Hg replacing Si in quartz (O2Si) (P3221, No. 154) (in its lowest form at each charge) was studied in r2SCAN (remark: not checked against measurements), where its relaxation volume for q = -1, EF at the VBM equals 22.4 Å^3 and its relaxation volume for q = -1, EF at the CBM equals 7.5 Å^3.
Interstitial As in monoclinic HfO2 (P21/c) (in the lowest form on its migration path) was studied in HSE06 (remark: not checked against measurements), where its relaxation volume for q = -1, EF at the VBM equals 11.0 Å^3 and its relaxation volume for q = -1, EF at the CBM equals 10.9 Å^3.
Within HSE06, B replacing C next to B replacing C in 3C-CSi (in its lowest form at each charge) (remark: not checked against measurements) is found to have a relaxation volume for q = +1, EF at the VBM of 8.4 Å^3, a relaxation volume for q = +1, EF at the CBM of 7.9 Å^3, a biaxial strain coefficient of the defect formation energy ((001) plane, tensile positive), lowest value over all orientations, charge state +1, Fermi energy at the valence-band edge of -208 meV/%, a maximum dE_f/dε over defect orientations for biaxial tensile strain in the (001) plane, q = +1, EF at the VBM of -66 meV/%, a minimum ∂E_form/∂ε over orientations, uniaxial tension along [110] with lateral relaxation, charge state +1, Fermi level at Ev of -158 meV/% and a max. dE_f/dε over orientations (uniaxial stress ∥ [110], tensile ε > 0, q = +1, EF = E_VBM) of 88 meV/%.
Within RPBE, a Mo vacancy defect in alpha-MoSi2 (I4/mmm, No. 139) (remark: not checked against measurements) is found to have a defect relaxation volume of -3.0 Å^3, a strain derivative of the formation energy under tensile biaxial strain in the (001) plane of 94 meV/% and a slope of defect formation energy vs. axial tensile strain, uniaxial stress in the [100] direction of 35 meV/%.
Substitutional Zn next to an interstitial O atom in Si (in its lowest form at each charge) was studied in DD-r2SCAN, where its relaxation volume for q = -1, EF at the VBM equals 12.5 Å^3, its relaxation volume for q = -1, EF at the CBM equals 15.3 Å^3, its biaxial strain coefficient of the defect formation energy ((001) plane, tensile positive), lowest value over all orientations, charge state -1, Fermi energy at the valence-band edge equals -122 meV/%, its maximum dE_f/dε over defect orientations for biaxial tensile strain in the (001) plane, q = -1, EF at the VBM equals -51 meV/%, its minimum ∂E_form/∂ε over orientations, uniaxial tension along [110] with lateral relaxation, charge state -1, Fermi level at Ev equals -116 meV/% and its max. dE_f/dε over orientations (uniaxial stress ∥ [110], tensile ε > 0, q = -1, EF = E_VBM) equals 2 meV/%.
Interstitial Mg in θ-Al2O3 (C2/m) (in the lowest form on its migration path) was studied in r2SCAN (remark: a rival form or path lies close; not checked against measurements), where its relaxation volume for q = +2, EF at the VBM equals 11.9 Å^3 and its relaxation volume for q = +2, EF at the CBM equals 26.3 Å^3.
Within DD-r2SCAN, N replacing O next to Ti replacing Ga in beta-Ga2O3 (C2/m, No. 12) (in its lowest form at each charge) (remark: not checked against measurements) is found to have a V_rel (q = 0) of 2.7 Å^3, a rate of change of formation energy with (001) in-plane biaxial tensile strain at charge 0 of -58 meV/% and a strain coefficient of the formation energy for uniaxial stress along [100], tension positive, charge state q = 0 of -19 meV/%.
Ga replacing In next to an interstitial H atom in bixbyite In2O3 (in its lowest form at each charge) was studied in DD-r2SCAN (remark: not checked against measurements), where its relaxation volume for q = +1, EF at the VBM equals -4.3 Å^3, its relaxation volume for q = +1, EF at the CBM equals 1.4 Å^3, its biaxial strain coefficient of the defect formation energy ((001) plane, tensile positive), lowest value over all orientations, charge state +1, Fermi energy at the valence-band edge equals 26 meV/%, its maximum dE_f/dε over defect orientations for biaxial tensile strain in the (001) plane, q = +1, EF at the VBM equals 73 meV/%, its minimum ∂E_form/∂ε over orientations, uniaxial tension along [110] with lateral relaxation, charge state +1, Fermi level at Ev equals -1 meV/% and its max. dE_f/dε over orientations (uniaxial stress ∥ [110], tensile ε > 0, q = +1, EF = E_VBM) equals 42 meV/%.
Si replacing Al in aluminum nitride AlN (in its lowest form at each charge) was studied in r2SCAN (remark: not checked against measurements), where its relaxation volume for q = -1, EF at the VBM equals 3.3 Å^3, its relaxation volume for q = -1, EF at the CBM equals -3.4 Å^3, its dΔE_f/dε for (001) in-plane biaxial strain (positive in tension), q = -1, εF = 0 at the VBM equals -108 meV/%, its minimum ∂E_form/∂ε over orientations, uniaxial tension along [100] with lateral relaxation, charge state -1, Fermi level at Ev equals -53 meV/% and its max. dE_f/dε over orientations (uniaxial stress ∥ [100], tensile ε > 0, q = -1, EF = E_VBM) equals -10 meV/%.
Within r2SCAN, Sn replacing Ga next to a Ga vacancy defect in gallium nitride GaN (in the lowest form on its migration path) (remark: a rival form or path lies close; not checked against measurements) is found to have a relaxation volume for q = -2, EF at the VBM of 8.8 Å^3 and a relaxation volume for q = -2, EF at the CBM of -2.6 Å^3.
Within PBEsol, an interstitial Ar atom in C (Fd-3m, No. 227) (in the lowest form on its migration path) (remark: the same calculation in r2SCAN missed its lab check) is found to have a V_rel (q = 0) of 17.8 Å^3.
Interstitial Si in NiSi2 (Fm-3m) (in an open site, not as a dumbbell, lowest such form found) was studied in r2SCAN, where its relaxation volume V_rel calculated with a supercell of 96 lattice sites equals 18.5 Å^3 and its Q_Bader(Si_i) equals 0.25 e.